* Bi3 Sb1 Te6 (P1), neutral point defect Sb_Te (site 3 of 6), 30 atoms per supercell, pure elements as reference: DFT-LDA (remark: doubtful: it includes the strain energy of another functional's geometry) formation energy E_f 0.81 eV
* C3 Ge2 Si4 Sn1 (Cm), neutral point defect Vac_C (site 1 of 3), 30 atoms per supercell, pure elements as reference: SevenNet-l3i5 (machine-learned potential) formation energy E_f 1.43 eV